Crystal; Case; Method; Remark; Quadrupole coupling C_Q of ¹⁷O [MHz]
amorphous InGaZnO₄ quenched at 3 K/ps; "O atom (bonded to 1 In and 3 Zn; 3.92 Å from the defect) at an O vacancy (charge +2; the missing O was bonded to 3 In and 1 Zn; nearest metals In at 2.2 Å, In at 2.3 Å, In at 2.6 Å, Zn at 2.7 Å and Ga at 3.1 Å)"; HSE06 on r²SCAN geometries; "such values missed their lab check; a learned potential made the glass"; -2.14